DFT results

tetragonal TiAg4 (100) (I4/m), 6.4 Å film
functional: hybrid DFT (HSE06)
electronic density of states near the Fermi level (within about 0.2 eV): 0.637 states/eV per atom

monoclinic CoPdNi (100) (C2/m), 21.3 Å film
functional: DFT-PBEsol
electronic density of states near the Fermi level (within about 0.2 eV): 1.006 states/eV per atom
spin polarization near the Fermi level: -70.63 %
largest on-site spin moment: 1.903 Bohr magnetons

tetragonal LaAlO (P4/nmm)
functional: N12
mean atomic volume: 21 Å^3/atom

monoclinic Rb2CdSbH (010) (P2_1/m), 7.1 Å film
functional: r²SCAN+SOC
ionization potential (IP): 2.9 eV